At the r2SCAN meta-GGA level, C on O's site next to Sn on Hf's site in monoclinic HfO2 (space group P21/c) (charge +2, at a 3-fold site of O, C1 symmetry, atom: the defect's C, with 3 O, 1 Sn and 1 Hf as neighbours) shows a single-atom (Einstein) wavenumber (stiffest axis, with all other atoms held) of 1024 cm-1, a single-atom (Einstein) wavenumber (middle axis, with all other atoms held) of 801 cm-1 and a single-atom (Einstein) wavenumber (softest axis, with all other atoms held) of 744 cm-1.

According to HSE06 at r²SCAN's lattice, a pair made of a carbon atom occupying an oxygen lattice site and a sulfur atom occupying an oxygen lattice site in α-quartz SiO$_2$ (charge 0, C1 symmetry, atom: the defect's C, with 1 S and 2 Si as neighbours) has a single-atom (Einstein) wavenumber (stiffest axis, with all other atoms held) of 1010 cm-1.

According to r2SCAN meta-GGA, a pair made of a fluorine atom occupying a nitrogen lattice site and a fluorine atom occupying a nitrogen lattice site in wurtzite GaN (space group No. 186) (charge +2, C1 symmetry, atom: the defect's F with the shorter distance to its nearest Ga, with 3 Ga, 1 N and 1 F as neighbours) has a single-atom (Einstein) wavenumber (stiffest axis, with all other atoms held) of 372 cm-1, a single-atom (Einstein) wavenumber (middle axis, with all other atoms held) of 286 cm-1 and a single-atom (Einstein) wavenumber (softest axis, with all other atoms held) of 218 cm-1.

At the r2SCAN meta-GGA level, a phosphorus atom occupying a carbon lattice site in 4H-SiC (space group No. 186) (4H polytype, charge +1, C3v symmetry, atom: the defect's P, with 4 Si as neighbours) shows a single-atom (Einstein) wavenumber (stiffest axis, with all other atoms held) of 488 cm-1, a single-atom (Einstein) wavenumber (middle axis, with all other atoms held) of 483 cm-1 and a single-atom (Einstein) wavenumber (softest axis, with all other atoms held) of 481 cm-1.

According to HSE06 at r²SCAN's lattice, Al on Si's site in diamond cubic Si (space group Fd-3m) (charge -1, Td symmetry, atom: the defect's Al, with 4 Si as neighbours) has a single-atom (Einstein) wavenumber (stiffest axis, with all other atoms held, 64-site cell, one k-point) of 352 cm-1.

At the r2SCAN meta-GGA level, a pair made of a lithium atom occupying a zinc lattice site and a hydrogen interstitial in wurtzite ZnO (space group No. 186) (charge 0, C3v symmetry, atom: the defect's H, with 1 O as neighbours) shows a single-atom (Einstein) wavenumber (stiffest axis, with all other atoms held) of 3632 cm-1, a single-atom (Einstein) wavenumber (middle axis, with all other atoms held) of 627 cm-1 and a single-atom (Einstein) wavenumber (softest axis, with all other atoms held) of 622 cm-1.

At the r2SCAN meta-GGA level, a hydrogen interstitial in bixbyite In$_2$O$_3$ (charge +1, C1 symmetry, atom: the defect's H, with 1 O as neighbours) shows a single-atom (Einstein) wavenumber (stiffest axis, with all other atoms held) of 3194 cm-1, a single-atom (Einstein) wavenumber (middle axis, with all other atoms held) of 1022 cm-1 and a single-atom (Einstein) wavenumber (softest axis, with all other atoms held) of 857 cm-1.

At the r2SCAN meta-GGA level, a pair made of a germanium atom occupying an aluminum lattice site and a nitrogen atom occupying an oxygen lattice site in alpha-Al$_2$O$_3$ (space group No. 167) (charge 0, C1 symmetry, atom: the defect's N, with 1 Ge and 3 Al as neighbours) shows a single-atom (Einstein) wavenumber (stiffest axis, with all other atoms held) of 881 cm-1, a single-atom (Einstein) wavenumber (middle axis, with all other atoms held) of 744 cm-1 and a single-atom (Einstein) wavenumber (softest axis, with all other atoms held) of 551 cm-1.